compound, space group, case, method, calculated electronic band gap [eV], measured
triclinic C10H7N3, P-1, -1.2% isotropic strain within the (010) plane, rSCAN, 2.4, -
Mg2Zn2S3Se, R3m, -, DFT-HSE06, 3.1, -
monoclinic Ta3NbO10, Cm, +0.8% isotropic strain within the (001) plane, DFT-HSE06, 3.3, -
tetragonal ScMn2Al5, I4/mmm, +0.8% isotropic strain within the (001) plane, DFT-r2SCAN, 0.0, -
MgSnO2, Imma, -, rMS-RPBEl, 1.7, -
monoclinic Ag2CuAu9, C2/m, +1.5% isotropic strain within the (100) plane, DFT-HSE06, 0.0, -
monoclinic C22H18N2O2S4, P21/c, at 2 GPa, DSH, 2.8, -
monoclinic GeSi5, P2/c, +1% isotropic strain within the (001) plane, TPSSh, 0.9, -
triclinic C28H26Pb2, P-1, -, HSE06+D3, 1.5, -
orthorhombic C2H3As, Cmc21, -, DFT (LDA), 2.2, -
tetragonal GeS2 (germanium disulfide), P42/nmc, "+3% strain along the [001] axis, no transverse cell relaxation", r2SCAN0, 3.3, "unstrained GeS2 (amorphous): optical gap = 3.2 eV (298 K, approximate)"
PdFeOTe, Pmmn, spins parallel, DFT-HSE06, 0.0, -